DFT results

| Formula | Space group | Method | Remark | Energy relative to the composition-weighted average of W3MoS2Se6 and Ti3MoS2Se6 in their Pmm2 forms [meV atom⁻¹] |
|---|---|---|---|---|
| TiW2MoS2Se6 | Pmm2, No. 25 | revTPSS | doubtful: it includes the strain energy of another functional's geometry | 20.07 |
| ordered TiW0.5Mo0.5SSe3 | Pmm2, No. 25 | revTPSS | doubtful: it includes the strain energy of another functional's geometry | 36.96 |